Q: What does r2SCAN give for an O atom (bonded to 2 In and 1 Ga at 1.93 to 2.19 Å) in InGaZnO4 in the amorphous state (defect-free, quenched sample 4) (remark: such values missed their lab check; a learned potential made the glass)?
A: The ¹⁷O QCC (C_Q) is 4.18 MHz and the electric field gradient asymmetry parameter is 0.33.